Computed values

With r2SCAN+rVV10, we obtain for the reaction O-AlMeCl* + NH3 → O-AlCl(NH2)* + CH4 (co-reactant's ligand exchange; following O-H* + AlMe2Cl → O-AlMeCl* + CH4; the grafted Al is bonded to one O and one OH of the surface) on α-cristobalite SiO₂(101) with 4.9 Q3 silanols (single Si-OH) per nm² (lateral cell area of 1.63 nm²) (remark: the saddle covers only part of the step) a Bader net atomic charge on the reacting O atom, transition state of -1.55 e, a Bader net atomic charge on the reacting Al atom, transition state of 2.53 e, a Bader net atomic charge on the reacting C atom, transition state of -0.69 e and a Bader net atomic charge on the reacting N atom, transition state of -1.40 e.